DFT results

Formula & Functional & Remark & Log10 of the forward rate constant in s⁻¹ (200 °C) & Log10 of the forward rate constant in s⁻¹ (300 °C) & Log10 of the forward rate constant in s⁻¹ (400 °C) & Log10 of the backward rate constant in s⁻¹ (300 °C, per site at unit coverages) \\
\hline
the reaction Al(CH3CH(CH3)O)(CH3)* → Al(CH3CH(CH3)O)* + CH3* on Al-terminated Al3Ti(110) & harmonic transition-state theory on rev-vdW-DF2 & this method missed its lab check on barriers & 3.3 & 5.0 & 6.2 & 12.3 \\